Calculated properties

fcc Ag(100)/β′-TaRu(101) junction | r2SCAN+rVV10 | work of interfacial separation: 2.83 J/m^2 | smallest cross-interface atomic separation: 2.68 angstrom | work function difference (film minus the substrate): -0.39 eV
MgPSe3/SnSe2 van der Waals heterostructure | HSE06 with r2SCAN's spin-orbit shift | calculated band gap of the bottom layer: 1.452 eV | calculated band gap of the top layer: 3.039 eV
monoclinic YNbO4(22-1)/cubic Si(111) junction | r2SCAN+rVV10 | smallest cross-interface atomic separation: 1.70 angstrom
tetragonal AlGaAs2(100) [zincblende (110)] on top of cubic Ge(110) | r2SCAN+rVV10 (remark: not checked against measurements) | Ev(film) - Ev(substrate): -0.90 eV | Ec(film) - Ec(substrate): 0.11 eV
Ga0.1875Al0.8125P/AlP interface, coherently strained to (001)-oriented Al0.6875Ga0.3125P | HSE06 with spin–orbit coupling | Ec(second layer) - Ec(first layer): -0.116 eV | Ev(first layer) - Ev(second layer): 0.110 eV | calculated band gap of the first layer: 2.243 eV | calculated band gap of the second layer: 2.237 eV
HfC/BeTe(001) Schottky junction | r2SCAN | interface energy per unit area: 0.88 J/m^2
δ-Ni2Si(101)/orthorhombic MgB4(100) junction | r2SCAN+rVV10 | smallest cross-interface atomic separation: 1.97 angstrom
MoN(10−10)/Ti(0001) interface | r2SCAN+rVV10 (remark: this method failed its lab check) | work of separation (WoS): 4.98 J/m^2 | work of adhesion (lesser of the work of separation and twice the metal surface energy): 4.81 J/m^2 | angle of contact: 0 degrees
cubic YPd3(110)/tetragonal NbP(101) junction | r2SCAN+rVV10 | work of interfacial separation: 3.22 J/m^2 | smallest cross-interface atomic separation: 2.20 angstrom | work function difference (film minus the substrate): -0.02 eV
interstitial O at the GaP/Si(001) interface, 1.69×10¹⁴ per cm² | r2SCAN | interfacial segregation energy (Si bulk reference): -0.20 eV | dopant energy at the interface relative to that in bulk GaP: -1.60 eV | dopant energy difference (GaP interior minus Si interior): 1.40 eV | band offset shift (GaP − Si): 0.05 eV
rhombohedral SrZrN2(10-14) on top of SnSe(100) [Pnma] | r2SCAN+rVV10 with HSE06 band edges | Ev(film) - Ev(substrate): 0.17 eV | Ec(film) - Ec(substrate): 0.34 eV
cubic Ba3SnO(110)/rhombohedral BaTiO3(11-20) junction | r2SCAN+rVV10 | smallest cross-interface atomic separation: 2.61 angstrom | dipole potential step across the interface: -1.73 eV
WSSe/WSe2 van der Waals heterostructure | r2SCAN+rVV10 | interface binding energy: 17.70 meV/Å² | interlayer separation: 3.548 angstrom | interlayer dipole step: -0.007 eV
TiNi on Ge(110) | r2SCAN | interface energy per unit area: 0.42 J/m^2
cubic ZrO2(111) (distorted by relaxation)/fcc Pd(111) junction | r2SCAN+rVV10 (remark: this method missed its lab check) | out-of-plane electronic dielectric constant of the film: 5.18
scheelite-type HfGeO4(001)/tetragonal HfO2(001) junction | r2SCAN+rVV10 | work of interfacial separation: 3.37 J/m^2 | smallest cross-interface atomic separation: 2.12 angstrom | dipole potential step across the interface: -0.41 eV
NiSi/6H-SiC(0001) Schottky junction | r2SCAN | interface energy per unit area: 1.93 J/m^2
hexagonal WC(10-11)/CdSb-type ZnAs(010) junction | r2SCAN+rVV10 | smallest cross-interface atomic separation: 2.35 angstrom | dipole potential step across the interface: -0.43 eV
P-4m2 CdZnTe2(112) [zincblende (110)] on F-43m ZnTe(110) | r2SCAN+rVV10 (remark: not checked against measurements) | Ev(film) - Ev(substrate): 0.01 eV | Ec(film) - Ec(substrate): -0.45 eV
F-43m InP(100) on P-4m2 InGaAs2(001) [zincblende (100)], fit 4 | r2SCAN+rVV10 with dielectric-dependent hybrid r2SCAN band edges (remark: not checked against measurements) | Ev(film) - Ev(substrate): -0.50 eV | Ec(film) - Ec(substrate): 0.45 eV
crystalline MoTi deposited on amorphous HfSiO4, with 2 interfacial O atoms per nm² | r2SCAN with HSE06 band edges (remark: a learned potential made the glass; doubtful) | EF − Ev at the interface: 4.444 eV
CoSi2(110) film on Si(110) substrate, Mo on the Co site at the interface, 1.59×10¹⁴ per cm² | HSE06 (remark: another sort of site lies lower; the contact is strongly strained; an idealized interface; the same calculation in r2SCAN failed its lab check) | dopant energy at the interface relative to that in bulk CoSi2: -0.08 eV
Zr5Si3 on Si(111), with segregated N | r2SCAN | interface energy per unit area: -0.36 J/m^2
amorphous Sr0.8In0.2O0.67N0.29–4H-SiC interface | dielectric-dependent PBE0 (remark: a learned potential made the glass) | calculated electronic band gap of the insulating layer: 2.273 eV
hexagonal CaP(10-10)/rhombohedral BiFeO3(11-20) junction | r2SCAN+rVV10 | work of interfacial separation: 2.24 J/m^2 | smallest cross-interface atomic separation: 2.18 angstrom | dipole potential step across the interface: -1.01 eV
Al0.0625In0.9375As/In0.625Al0.375As0.3125P0.6875 interface, coherently strained to (110)-oriented InP | HSE06 with spin–orbit coupling | Ec(second layer) - Ec(first layer): 0.564 eV | Ev(first layer) - Ev(second layer): 0.538 eV | calculated band gap of the first layer: 0.496 eV | calculated band gap of the second layer: 1.598 eV
rock-salt GdSb(100)/hexagonal Nb3S4(10-10) junction | r2SCAN+rVV10 | work of interfacial separation: 1.18 J/m^2 | smallest cross-interface atomic separation: 2.78 angstrom | work function difference (film minus the substrate): 0.45 eV
In0.125Al0.0625Ga0.8125Sb/In0.8125Ga0.1875P0.6875Sb0.3125 interface, coherently strained to (001)-oriented InAs | HSE06 with spin–orbit coupling | Ec(second layer) - Ec(first layer): -0.439 eV | Ev(first layer) - Ev(second layer): 0.458 eV | calculated band gap of the first layer: 0.555 eV | calculated band gap of the second layer: 0.573 eV
W0.75Mo0.25Te2/WTeS van der Waals heterostructure | r2SCAN+rVV10 with HSE06 band edges | Ec(top layer) - Ec(bottom layer): 0.692 eV
ErS on InGaP2(001) | r2SCAN | interface energy per unit area: 0.35 J/m^2
amorphous Y0.7Hf0.3O1.2N0.3–GaN interface | r2SCAN with hybrid band edges (remark: a learned potential made the glass) | valence band offset (VBO, barrier for holes): 0.003 eV
TaSi2(10-10)/Si(001) contact with Ge dopant atoms on interfacial Si sites, 0.56×10¹⁴ per cm² | r2SCAN (remark: an idealized interface; this method failed its lab check) | electron barrier change due to interface doping, ΦBn(doped) − ΦBn(clean): 0.00 eV